First-principles data

Formula	Space group	Theory	Result	lab value
monoclinic Tl3Ce2ZrSe6	C2/m	r2SCAN+rVV10	total magnetic moment per atom 0.0 Bohr magnetons per atom	-
tetragonal Ba3Y2O5F2	I4/mmm	DFT-r2SCAN	C11 150 GPa; C12 70.5 GPa; C13 58.8 GPa; C33 152 GPa; C44 27.7 GPa; C66 52.4 GPa	-
orthorhombic K2Fe4Cm2O11	Cmmm	r2SCAN+U	mean K Bader volume 16.1 Å³; mean Fe Bader volume 7.8 Å³; ⟨V_Bader⟩(Cm) 15.7 Å³; mean O Bader volume 12.3 Å³	-
cubic RbCl	Pm-3m	r2SCAN+rVV10	effective mass of electrons 0.38 m₀	RbCl (rock salt, Fm-3m): electron mass = 1.04 m_e (polaron mass)
Cu2C2N3H2Cl2	Imma	DFT-r2SCAN	mean Bader charge on copper atoms 0.88 e; mean Bader charge on carbon atoms 1.09 e; mean Bader charge on nitrogen atoms -0.99 e; mean Bader charge on hydrogen atoms 0.15 e; mean Bader charge on chlorine atoms -0.63 e	-
hexagonal Ca2Pd3Ag	P63/mmc	DFT-r2SCAN	zz component of the Ca electric-field-gradient tensor in its principal axis system -0.47 ×10²¹ V/m²; electric field gradient asymmetry η at the calcium nucleus 0.00; magnitude of e²qQ/h at the Ca site 0.463 MHz; Ca NQR frequency ν_NQR (highest line) 0.099 MHz; zz component of the Pd electric-field-gradient tensor in its principal axis system -10.4 ×10²¹ V/m²; electric field gradient asymmetry η at the palladium nucleus 0.12	-
monoclinic Mg6In2Ga	C2/m	DFT-r2SCAN	bare Drude plasma energy 6.55 eV; minimum unscreened ħω_p over polarizations 5.78 eV; lowest volume plasmon energy E_p 11.59 eV; localized surface plasmon resonance quality factor −ε_1/ε_2 at 633 nm 1.8; fraction of incident sunlight absorbed by an opaque specimen 14 %; luminous transmittance of a 10 nm thick film 16 %	-
monoclinic Ni4Au2Sn7	C2/m	DFT-r2SCAN	C44 42.4 GPa; C55 51.8 GPa; C66 43.3 GPa; C15 -0.3 GPa; C25 -5.9 GPa; C35 3.6 GPa	-
monoclinic Ca(HF)(AsF6)2	P21/c	DFT-r2SCAN	n(As 4s) per atom summed over filled states 0.6; occupied As 4s band center relative to the valence band maximum -8.44 eV; n(As 4p) per atom summed over filled states 0.9; occupied As 4p band center relative to the valence band maximum -4.65 eV; n(H 1s) per atom summed over filled states 0.2; occupied H 1s band center relative to the valence band maximum -5.11 eV	-
Mg3Au2Ga	P4/mmm	DFT-r2SCAN	shortest Mg–Au bond length 2.81 angstrom; shortest Mg–Ga bond length 2.91 angstrom	-
monoclinic Rb3Y2UTe6	C2/m	r2SCAN+rVV10	electron DOS mass m_de 0.82 m₀; effective DOS N_c (T = 300 K) 1.9e+19 cm⁻³; gap to the next-higher conduction band in the same spin channel 0.26 eV; energy distance to the bottom of the conduction band of opposite spin 0.15 eV; effective hole mass 9.2 m₀; effective hole mass for density of states calculations 6.6 m₀	-
tetragonal LaMgPt2Al	I-4m2	DFT-r2SCAN	shortest Mg–Pt bond length 2.60 angstrom; shortest Pt–Al bond length 2.60 angstrom; shortest La–Pt bond length 3.24 angstrom	-
monoclinic Sb3O2S2	C2/m	r2SCAN+rVV10	absorptive part of the interband relative permittivity at 3 eV 11; absorptive part of the interband relative permittivity at 5 eV 7.8	-
triclinic Mn3TiSb2(PO4)6	P1	DFT-HSE06	theoretical smallest valence-to-conduction band separation at the same k-point 2.26 eV; theoretical SOC-corrected band gap 2.09 eV	-
monoclinic NiCoP4O12	C2/c	r2SCAN+U	shear elastic modulus 41.7 GPa; modulus of elasticity in tension 105 GPa; transverse contraction ratio 0.26; crystallographic density D_x 3.41 g/cm³; bulk modulus 69.8 GPa; universal anisotropy index (5G_V/G_R + K_V/K_R − 6) 0.63	-
cubic Nb6PtSb	Pm-3	DFT-r2SCAN	electronic density of states at the Fermi level N(E_F) 1.40 per eV per atom	-